{"compound": "TaS2", "system": "sheet, two layers, turned 180°, S over S", "method": "rev-vdW-DF2", "density of states within about 0.2 eV of the Fermi energy [states/eV per atom]": 0.513, "interlayer binding energy of the bilayer [J/m²]": 0.266}